Simulation summary

[DFT-PBEsol] WIn6O12 (No. 148), compare: mixture: band gap in PBEsol = 2.03 eV
[DFT-PBEsol] Ni2YGe3 (No. 139), compare: mixture: band gap in PBEsol = 0.00 eV
[DFT-PBEsol] AlZn2Sr2 (No. 71), compare: elements: band gap in PBEsol = 0.00 eV
[DFT-PBEsol] CaAuBi (F-43m), compare: mixture: band gap in PBEsol = 0.00 eV
[DFT-PBEsol] CoZr6As2 (No. 189), compare: mixture: band gap in PBEsol = 0.00 eV
[DFT-PBEsol] V4SiC2 (Cmcm), compare: mixture: band gap in PBEsol = 0.00 eV
[DFT-PBEsol] ZnPdPr (No. 189), compare: structure (remark: 4f levels left out): band gap in PBEsol = 0.00 eV
[DFT-PBEsol] Zr2Sc6O (No. 12), compare: mixture: band gap in PBEsol = 0.00 eV
[DFT-PBEsol] HfTiC2 (R-3m), compare: mixture: band gap in PBEsol = 0.00 eV
[DFT-PBEsol] Zr4CN3 (No. 166), compare: mixture: band gap in PBEsol = 0.00 eV
[DFT-PBEsol] In2Co3O8 (No. 12), compare: mixture: band gap in PBEsol = 0.00 eV